formula  symmetry  system  theory  a$_{iso}$(¹¹B) [MHz]  b(¹¹B) (A∥ = a + 2b) [MHz]  ¹¹B quadrupolar coupling constant C$_{Q}$ [MHz]  Voronoi atomic spin population ρ [electrons]
boron nitride (BN)  F$\bar{4}$3m, No. 216  vacancy–Si defect pair (V$_{\mathrm{B}}$–Si$_{\mathrm{B}}$), charge +1, spin 3/2, about Cs symmetry, nucleus: B with 4 N at 1.53 to 1.58 Å, 1.53 Å from the atom with the most spin  PBEsol on HSE06 geometries  -4.70  1.00  0.30  0.003